## C11H12Cl2N2OS [P-1]
r2SCAN+rVV10 results
atomic volume: 10.7 Å³ per atom

## RbK2YV2O8 [P-3m1, #164]
r²SCAN results
atomic volume: 16.6 Å³ per atom